{"formula": "CaBiS2Br", "sg": "C2/m", "case": "(010) surface, 4.0 Å film", "xc": "HSE06", "theoretical smallest direct gap [eV]": 3.464}